DFT results

crystal; space group; system; method; result
Ti-Co-Ru-Sn compound TiCoRuSn; F4̄3m; 99Ru Mössbauer spectrum; r2SCAN; "δ(Ru) relative to metallic Ru -0.33 mm/s; Ru Mössbauer quadrupole coupling constant e²qQ -0.03 mm/s"
Ti3Ru2Pt; P4/mmm; 99Ru Mössbauer spectrum; r2SCAN; "δ(Ru) relative to metallic Ru -0.01 mm/s; Ru Mössbauer quadrupole coupling constant e²qQ -0.04 mm/s; Vzz at the Ru nucleus -0.54 ×10²¹ V/m²; Ru quadrupolar asymmetry parameter ηQ 0.00"
RuTeSe; Fdd2; 99Ru Mössbauer spectrum; r2SCAN; "δ(Ru) relative to metallic Ru -0.55 mm/s; Ru Mössbauer quadrupole coupling constant e²qQ -0.53 mm/s; Vzz at the Ru nucleus -6.79 ×10²¹ V/m²; Ru quadrupolar asymmetry parameter ηQ 0.58"
ScMgRuPt; F-43m; 99Ru Mössbauer spectrum; r2SCAN; "δ(Ru) relative to metallic Ru -0.43 mm/s; Ru Mössbauer quadrupole coupling constant e²qQ 0.00 mm/s"
V-Mn-Ru-Ga compound VMnRuGa; P4mm; 99Ru Mössbauer spectrum; r2SCAN; "δ(Ru) relative to metallic Ru -0.28 mm/s; Ru Mössbauer quadrupole coupling constant e²qQ -0.52 mm/s; Vzz at the Ru nucleus -6.77 ×10²¹ V/m²; Ru quadrupolar asymmetry parameter ηQ 0.00"
yttrium nickel ruthenium germanide Y₂Ni₃RuGe₄; P4̄m2; 99Ru Mössbauer spectrum; r2SCAN; "δ(Ru) relative to metallic Ru -0.37 mm/s; Ru Mössbauer quadrupole coupling constant e²qQ -0.16 mm/s; Vzz at the Ru nucleus -2.06 ×10²¹ V/m²; Ru quadrupolar asymmetry parameter ηQ 0.00"
strontium ruthenium nitride Sr₃RuN₃; P6₃/m; 99Ru Mössbauer spectrum; r2SCAN; "δ(Ru) relative to metallic Ru 0.42 mm/s; Ru Mössbauer quadrupole coupling constant e²qQ 0.29 mm/s; Vzz at the Ru nucleus 3.72 ×10²¹ V/m²; Ru quadrupolar asymmetry parameter ηQ 0.00"
Ti3VRu2; P4/mmm; 99Ru Mössbauer spectrum; r2SCAN; "δ(Ru) relative to metallic Ru 0.04 mm/s; Ru Mössbauer quadrupole coupling constant e²qQ -0.18 mm/s; Vzz at the Ru nucleus -2.29 ×10²¹ V/m²; Ru quadrupolar asymmetry parameter ηQ 0.00"